With ωB97M-V//ωB97X-D3(BJ), we obtain for the gas-phase reaction Ru(tmm)(CO)2 + Si(NH2)(OSiH3)3 → RuH(NHSi(OSiH3)3)(tmm)(CO)2 (second reactant: a molecular model of an amino group on oxide; surface modeled: silicon oxynitride; tmm: trimethylenemethane) (remark: not checked against measurements; the pair has a much lower bound form, so the molecule may stay on the site instead; a species has a lower, rearranged form; a species is a high-lying triplet, not what would really form) a ΔH of reaction at 298 K of 141.7 kJ/mol, a Gibbs free energy of the products relative to the reactants at 100 °C and 1 bar of 213.8 kJ/mol, a Gibbs free energy of the products relative to the reactants at 200 °C and 1 bar of 233.5 kJ/mol, a Gibbs free energy of the products relative to the reactants at 300 °C and 1 bar of 252.9 kJ/mol and a Gibbs free energy of the products relative to the reactants at 400 °C and 1 bar of 272.2 kJ/mol.